r2SCAN meta-GGA predicts that CuV2O6 (space group P-1) has a relative change in cell parameter a (%) for a relative volume change of 1% of 0.12, a percentage b-axis strain at 1% volumetric strain of 0.35 and a percent change in lattice parameter c per 1% change in volume of 0.17.
HSE06 hybrid DFT gives p-type carriers in PrRh3C (space group Pm-3m) a Seebeck coefficient at 600 K and a carrier concentration of 1e+18 cm⁻³ of -8 μV K⁻¹, a Seebeck coefficient at 600 K and a carrier concentration of 1e+19 cm⁻³ of -8 μV K⁻¹, a Seebeck coefficient at 600 K and a carrier concentration of 1e+20 cm⁻³ of -8 μV K⁻¹ and a Seebeck coefficient at 600 K and a carrier concentration of 1e+21 cm⁻³ of 3 μV K⁻¹.
r2SCAN meta-GGA predicts that Ba3WO6 (space group C2/m) has a formation energy per atom of -2.9 eV/atom.
r2SCAN with spin–orbit coupling gives Zn2Sn2Sb3P (space group C2) (remark: The undoped crystal's own electrons and holes change the coefficient by 10 μV/K or more up to 10¹⁹ per cm³ at 600 K and up to 10¹⁹ at 900 K, and the second set's often at heavier doping and lower temperature too. Those values, of which some even have their sign reversed, hang on the gap, and on giving electrons and holes the same relaxation time. r2SCAN usually makes a gap too narrow. HSE06 gives these bands a gap of 0.55 eV) a ratio of electrical conductivity to relaxation time at 300 K without doping of 0.015 ×10¹⁸ per Ω m s, a ratio of electrical conductivity to relaxation time at 600 K without doping of 0.37 ×10¹⁸ per Ω m s and a ratio of electrical conductivity to relaxation time at 900 K without doping of 1.5 ×10¹⁸ per Ω m s.
r2SCAN meta-GGA predicts that chalcopyrite BeSiN2 (space group I-42d) has a first moment of the normalized beryllium partial phonon density of states of 623 1/cm, a first moment of the normalized silicon partial phonon density of states of 548 1/cm and a first moment of the normalized nitrogen partial phonon density of states of 684 1/cm.
r2SCAN+rVV10 predicts that GaS (space group C2/m) has a NN Ga–S separation of 2.32 Å.
r2SCAN with spin–orbit coupling gives electron carriers in Ag3Sc(AsO4)2 (space group C2/m) a Seebeck coefficient at 900 K and a carrier concentration of 1e+18 cm⁻³ of -518 μV K⁻¹, a Seebeck coefficient at 900 K and a carrier concentration of 1e+19 cm⁻³ of -322 μV K⁻¹ and a Seebeck coefficient at 900 K and a carrier concentration of 1e+20 cm⁻³ of -144 μV K⁻¹.
r2SCAN meta-GGA predicts that YCrOTe2 (space group C2/m) (at 300 K) (remark: metallic, and in good metals electrons carry most of the heat; the lattice part leaves out scattering by electrons, so may be too high) has an a-axis lattice thermal conductivity of 2.9 W/m·K, a lattice thermal conductivity κ_l in the b direction of 5.1 W/m·K and a κ_ph ∥ c of 1.8 W/m·K.